DFT results

CH$_4$/β-Si$_3$N$_4$(10$\bar{1}$0) with 4.5 NH$_2$ and 4.5 NH per nm², not dissociated, surface concentration 0.76E14 cm-2 / r2SCAN+rVV10 / min. nonbonded d(C···H), C in adsorbate, H in surface 2.53 Å / maximum change in C–H bond length upon adsorption 0.004 Å